With B2GP-PLYP-D3(BJ)//ωB97X-D3(BJ), we obtain for gaseous PCl2(OtBu) (name: (tert-butoxy)dichlorophosphine) (remark: not checked against measurements) an IP_vert of 9.64 eV, an IP_ad of 8.73 eV, an adiabatic electron affinity of 0.95 eV and an anion VDE of 3.16 eV. With PBE0-D3(BJ)//ωB97X-D3(BJ), we obtain for gaseous Mo(NtBu)(NH2) (name: amido(tert-butylimido)molybdenum) (remark: not checked against measurements) an IP_vert of 7.28 eV, an IP_ad of 6.52 eV, an EA (vertical) of 0.51 eV, an adiabatic electron affinity of 0.59 eV and an anion VDE of 0.59 eV. With PBE0-D3(BJ)//ωB97X-D3(BJ), we obtain for gaseous P(CF3)2 (name: bis(trifluoromethyl)phosphorus) (remark: not checked against measurements) an IP_vert of 10.77 eV, an adiabatic ionization energy (AIE) including structural rearrangement of the cation of 8.58 eV, an EA (vertical) of 2.40 eV, an adiabatic electron affinity of 2.65 eV and an anion VDE of 2.92 eV. Calculations on gaseous BBrI (name: bromoiodoboron) with PBE0-D3(BJ)//ωB97X-D3(BJ) (remark: not checked against measurements) yield an IP_vert of 8.18 eV, an EA (vertical) of 0.82 eV, an adiabatic electron affinity of 1.60 eV and an anion VDE of 2.47 eV. With ωB97M-V//ωB97X-D3(BJ), we obtain for gaseous SeF (name: selenium monofluoride) (remark: not checked against measurements) an IP_vert of 9.90 eV, an IP_ad of 9.80 eV, an EA (vertical) of 2.06 eV and an anion VDE of 2.32 eV. With PBE0-D3(BJ)//ωB97X-D3(BJ), we obtain for gaseous SiEtF3 (name: ethyltrifluorosilane) (remark: not checked against measurements) an IP_vert of 11.80 eV and an IP_ad of 10.64 eV. With B2GP-PLYP-D3(BJ)//ωB97X-D3(BJ), we obtain for gaseous NiCl2(AsH3) (name: (arsine)dichloronickel) (remark: not checked against measurements) an IP_vert of 9.88 eV, an EA (vertical) of 2.82 eV, an adiabatic electron affinity of 3.01 eV and an anion VDE of 3.24 eV. With r2SCAN-D4//ωB97X-D3(BJ), we obtain for gaseous CoOBr (name: bromooxocobalt) (remark: not checked against measurements; the double hybrid and the other functionals disagree) an IP_vert of 10.36 eV.